We ran PBE0-D3(BJ)//ωB97X-D3(BJ) on the gas-phase ion-pair formation e⁻ + Si(CF3)F2 → Si(CF3)F⁺ + F⁻ + e⁻ (remark: not checked against measurements) and found that its thermochemical onset at 0 K is 11.35 eV.

When the gas-phase dissociative ionization e⁻ + BCl3(OH2) → BCl3⁺ + H2O + 2 e⁻ is calculated with ωB97M-V//ωB97X-D3(BJ) (remark: not checked against measurements), the thermochemical onset at 0 K is 11.65 eV.

When electron-impact ion-pair formation from gas-phase CH2(SiH3)2 yielding rearranged CH2SiH3⁺ and the SiH3⁻ anion (parent molecule: 1,3-disilapropane) is calculated with r2SCAN-D4//ωB97X-D3(BJ) (remark: not checked against measurements), the thermochemical onset at 0 K is 9.29 eV.

We ran CCSD(T)//ωB97X-D3(BJ) on the gas-phase dissociative ionization e⁻ + SeH(NEtMe) → SeH⁺ + NEtMe + 2 e⁻ (remark: not checked against measurements) and found that its thermochemical onset at 0 K is 11.79 eV.

When the gas-phase dissociative electron attachment e⁻ + MnMe(CO)2 → Mn(CO)2 + CH3⁻ is calculated with ωB97M-V//ωB97X-D3(BJ) (remark: not checked against measurements), the thermochemical onset at 0 K is 2.40 eV.

When H-atom loss on electron ionization of gaseous CF3CH2I (products: CF3CHI⁺ + H + 2 e⁻) (parent molecule: 1,1,1-trifluoro-2-iodoethane) is calculated with CCSD(T)//ωB97X-D3(BJ), the thermochemical onset at 0 K is 13.04 eV.

When the electron-impact fragmentation of CHF2Br gas into the cation CF2Br⁺ and the atomic anion H⁻ is calculated with CCSD(T)//ωB97X-D3(BJ) (remark: not checked against measurements), the thermochemical onset at 0 K is 11.93 eV.

We ran r2SCAN-D4//ωB97X-D3(BJ) on the gas-phase dissociative electron attachment e⁻ + SnMeI3 → SnMeI2⁻ + I (remark: not checked against measurements) and found that its thermochemical onset at 0 K is -0.65 eV.

When the SiH3⁺ + As⁻ ion-pair channel in gas-phase electron–As(SiH3) collisions is calculated with PBE0-D3(BJ)//ωB97X-D3(BJ) (remark: not checked against measurements), the thermochemical onset at 0 K is 9.90 eV.

When the gas-phase DEA reaction WH2F + e⁻ → WH2 + F⁻ is calculated with PBE0-D3(BJ)//ωB97X-D3(BJ) (remark: not checked against measurements), the thermochemical onset at 0 K is 2.45 eV.

When Cl atom elimination from ZnCl(NC4H8) upon gas-phase electron capture to leave the Zn(NC4H8)⁻ anion (ligand: pyrrolidino) is calculated with ωB97M-V//ωB97X-D3(BJ) (remark: not checked against measurements), the thermochemical onset at 0 K is 3.19 eV.

When the gas-phase dissociative electron attachment e⁻ + InMe(NMe2) → InMe⁻ + NMe2 is calculated with r2SCAN-D4//ωB97X-D3(BJ) (remark: not checked against measurements), the thermochemical onset at 0 K is 0.76 eV.

When the gas-phase ion-pair formation e⁻ + BH2Me → BHMe⁺ + H⁻ + e⁻ is calculated with CCSD(T)//ωB97X-D3(BJ) (remark: not checked against measurements), the thermochemical onset at 0 K is 10.69 eV.

We ran PBE0-D3(BJ)//ωB97X-D3(BJ) on the gas-phase ion-pair formation e⁻ + CuCp(py) → CuCp⁻ + pyridine⁺ + e⁻ (py: pyridine) (remark: not checked against measurements; a structure keeps a stray imaginary mode) and found that its thermochemical onset at 0 K is 9.71 eV.

When the gas-phase dissociative electron attachment e⁻ + SiMe2(OtBu) → SiMe(OtBu) + CH3⁻ is calculated with ωB97M-V//ωB97X-D3(BJ) (remark: not checked against measurements), the thermochemical onset at 0 K is 2.04 eV.

We ran PBE0-D3(BJ)//ωB97X-D3(BJ) on the gas-phase dissociative ionization e⁻ + BCl2(dmae) → BCl(dmae) + Cl⁺ + 2 e⁻ (dmae: 2-dimethylaminoethoxo) (remark: not checked against measurements) and found that its thermochemical onset at 0 K is 18.01 eV.

When the gas-phase dissociative electron attachment e⁻ + BHI2 → BHI + I⁻ is calculated with CCSD(T)//ωB97X-D3(BJ) (remark: not checked against measurements), the thermochemical onset at 0 K is 0.52 eV.

We ran PBE0-D3(BJ)//ωB97X-D3(BJ) on Cl-atom loss on electron ionization of gaseous Zn(GeH3)Cl (products: Zn(GeH3)⁺ + Cl + 2 e⁻) (remark: not checked against measurements) and found that its thermochemical onset at 0 K is 11.34 eV.

We ran PBE0-D3(BJ)//ωB97X-D3(BJ) on O⁻ formation via the gas-phase ion-pair process MoO + e → O⁻ + Mo⁺ + e (remark: not checked against measurements) and found that its thermochemical onset at 0 K is 10.87 eV.

We ran PBE0-D3(BJ)//ωB97X-D3(BJ) on the gas-phase DEA reaction POI2 + e⁻ → PI2 + O⁻ (remark: not checked against measurements) and found that its thermochemical onset at 0 K is 3.43 eV.

We ran B2GP-PLYP-D3(BJ)//ωB97X-D3(BJ) on the Mo(O2CH)⁻ + O2CH channel of dissociative attachment to Mo(O2CH)2 in the gas phase (remark: not checked against measurements; a ground state's spin is unsure) and found that its thermochemical onset at 0 K is 4.71 eV.

When H atom elimination from ScH2(NH2) upon gas-phase electron capture to leave the ScH(NH2)⁻ anion is calculated with B2GP-PLYP-D3(BJ)//ωB97X-D3(BJ) (remark: not checked against measurements), the thermochemical onset at 0 K is 2.44 eV.

We ran r2SCAN-D4//ωB97X-D3(BJ) on the gas-phase DEA reaction GaHF2 + e⁻ → GaHF + F⁻ (remark: not checked against measurements) and found that its thermochemical onset at 0 K is 2.08 eV.

When the formation of the CO⁺/Ni(CO)(N2)⁻ ion pair in electron collisions with free Ni(CO)2(N2) molecules is calculated with B2GP-PLYP-D3(BJ)//ωB97X-D3(BJ) (remark: not checked against measurements; the double hybrid and the other functionals disagree; spin-contaminated), the thermochemical onset at 0 K is 17.27 eV.